Calculated properties

With hybrid DFT (HSE06), we obtain for interstitial F next to interstitial H in monoclinic ZrO2 (space group P21/c) (charge -1, spin 1/2, about C1 symmetry, nucleus: Zr with 7 O at 2.06 to 2.23 Å, 3.42 Å from the atom with the most spin) (remark: not checked against measurements; this charge is never the stable one) a quadrupolar coupling constant of ⁹¹Zr of -25.7 MHz and a nuclear quadrupole coupling asymmetry η of 0.56.

Calculations on an oxygen divacancy (v(O)–v(O)) in ordered Hf0.5Zr0.5O2 (space group Pc) (polar orthorhombic phase, Hf and Zr in alternate (001) planes, charge +1, spin 1/2, on the O site with 1 Hf and 2 Zr at a mean 2.11 Å and the O site with 2 Hf and 2 Zr at a mean 2.19 Å, about C1 symmetry, nucleus: Zr with 6 O at 2.10 to 2.21 Å, with the most spin) with DD-PBE0 on HSE06 geometries yield a quadrupolar coupling constant of ⁹¹Zr of -56.9 MHz and an integrated spin magnetization in the atom's Voronoi volume of 0.257 electrons.